First-principles data

Crystal, Symmetry, Functional, net magnetization [μB/atom]
Sc4Ge3, I-43d, HSE06, 0.00
Y3As2Te, P-3m1, r²SCAN+rVV10, 0.00
CaAuP, P63/mmc, PBEsol, 0.00
SrCeO3, Pnma, r²SCAN+rVV10, 0.00
KTa2Te4, C2/m, r²SCAN+rVV10, 0.00
Mn3Pd, P-4m2, r2SCAN, 0.00
GaS2, P-1, r²SCAN+rVV10, 0.00
monoclinic zinc diarsenide, -, r2SCAN, 0.00